DFT results

We ran HSE on Nb4Ir4Ga2BiSb [I-4] and found that its volume is 19 Å³/atom.

When Sr2RuFeO6 [C2/m] ([100] axis strained uniaxially by +1%) is calculated with HSE, the largest on-site spin moment is 4.146 Bohr magnetons, the strain energy is 0.919 meV atom⁻¹ and the uniaxial stress (tension positive) is 2.448 GPa.

We ran r²SCAN on HfTi2Pt4Sb4 [Aem2] and found that its energy per atom referenced to the I-42m atomic arrangement is -2.859 meV atom⁻¹.

We ran r2SCAN+SOC on Sc5AsS4 [Immm] and found that its density of states within about 0.2 eV of the Fermi energy is 0.460 states/eV per atom.

When Fe2PdAl2B2 [Cmmm] (-1.6% biaxial strain in the (001) plane) is calculated with r²SCAN, the magnetic moment per atom is 0.4 μB/atom.

We ran HSE06+D3(BJ) on C14H8Se2 [P2_1/c] (+2% equibiaxial strain in (100), other strain components zero) and found that its CBM effective mass is 2.05 m_e.

We ran r²SCAN on CaFe2C2 [I4/mmm] (at 2 GPa) and found that its volume is 12 Å³/atom.

When Pd6Ga [R-3] is calculated with MACE-MPA-0 (machine-learned potential) (remark: without LO-TO splitting), the top zone-centre optical mode is 202 cm^-1.

When ZrTeBrI [R3m] is calculated with r2SCAN+D3(BJ), the directional harmonic mean hole mass ⟨1/m_h*⟩⁻¹ is 0.969 m_e.

We ran rSCAN on Ga2AlN2As [P6_3mc] and found that its density of states within about 0.4 eV of the Fermi energy is 0.150 states/eV per atom.

We ran SevenNet-0 (machine-learned potential) on Pb3Nb2O8 [R-3m] and found that its ΔH_f is -1.9 eV per atom.

We ran GGA-PBEsol on ordered In0.5Ga0.5N [R-3m] and found that its volume is 11 Å³/atom.

When CsNa2AsSe4 [I-42m] is calculated with DFT-LDA, the directional harmonic mean hole mass ⟨1/m_h*⟩⁻¹ is 1.339 m_e.

We ran r²SCAN on Au3PO6 [Cmmm] and found that its volume is 13 Å³/atom.

We ran GGA-PBEsol on Bi2GeO5 [Cmc21] (+2% biaxial strain in the (100) plane) and found that its computed band-gap energy is 2.1 eV. Experimentally, Bi2GeO5 (orthorhombic, Cmc21) has an optical gap of 3.35 eV (powder, nanostructure, from absorption edge near 370 nm, nanosheet microflowers, UV-vis diffuse reflectance).

We ran rSCAN on LaCrC2 [Amm2] and found that its density of states within about 0.2 eV of the Fermi energy is 0.323 states/eV per atom, its mean magnitude of the group velocity on the Fermi surface is 4.000 10⁵ m/s, its spin polarisation in the vicinity of the Fermi level is 19.06 % and its largest on-site spin moment is 1.871 Bohr magnetons.

We ran r²SCAN on FeNi2Au [R-3m] ((0001) plane strained biaxially by -0.75%) and found that its magnetic moment per atom is 1.1 μB/atom.

We ran N12-SX on Co7In [Fm-3m] (remark: doubtful) and found that its density of states within about 0.2 eV of the Fermi energy is 0.162 states/eV per atom.

When Hf2Ge [I4/mcm] ((110) plane strained biaxially by +1.6%) is calculated with WC (remark: doubtful), the density of states within about 0.2 eV of the Fermi energy is 0.424 states/eV per atom.

When YSiGe [P-6m2] (P-6m2 order with 100% unlike pairs) is calculated with PET-OMat-S (machine-learned potential), the ΔH_f is -0.5 eV per atom.

We ran r²SCAN on Fe2NiB2 [P4/mbm] (remark: doubtful) and found that its lowest ω_opt(Γ) (< 0 if imaginary) is 174.4 cm^-1.

When ordered Ga0.5Al2.5P2N [Cm] is calculated with DFT-LDA, the volume is 16 Å³/atom.

We ran DFT-LDA on GaAl4PSb4 [R3m] (remark: doubtful: it includes the strain energy of another functional's geometry) and found that its ΔH_f is -0.2 eV per atom.

We ran HSE on ordered In0.25Ga0.75P0.5Sb0.5 [Cmm2] and found that its computed lowest direct bandgap is 0.532 eV.